Simulation summary

When the gas-phase dissociation Se(SiH3)2⁺ → Se(SiH3)⁺ + SiH3 is calculated with ωB97M-V//ωB97X-D3(BJ) (remark: not checked against measurements), the dissociation energy at 0 K is 3.59 eV.
We ran r2SCAN+rVV10 on an orthorhombic (Pca2_1) Hf$_{0.5}$Zr$_{0.5}$O$_{2}$(001) ferroelectric capacitor with Ti-terminated TiN(111) electrodes at zero bias (8 cation planes thick, ordered alloy, rock-salt TiN strained to fit the film, abrupt single-domain model, polarization counted from cubic fluorite, with 1/2 F added for each outermost cation at its top interface, polarized away from the top interface, planes counted from the interface that the polarization points away from) (remark: not checked against measurements) and found that its mean cation Bader charge in cation plane 7 is 2.53 e and its mean cation Bader charge in cation plane 8 is 1.95 e.
We ran B3LYP-D4/C-PCM on the first transition state in the aqueous cleavage of the Si-Si bond of SiH2(OH)-SiH2PH2 (a cluster model of phosphorus-doped silicon) by F⁻ (3 further explicit waters, etchant at 1 mol/L, associative path; at this point: Si-F forms) and found that its Si-Si distance (bond to the leaving group) is 2.344 Å, its magnitude of the imaginary frequency is 86 cm-1, its Si-F distance (forming bond) is 2.245 Å and its angle between the forming bond and the bond to the leaving group is 77 degrees.
When Rh (fcc) Σ=3 asymmetric tilt boundary, GB planes (44$\bar{5}$)/($\bar{2}$$\bar{2}$7), rotation axis [1$\bar{1}$0] is calculated with r2SCAN, the radius of the largest interstitial hole, to the nearest nucleus is 2.07 Å.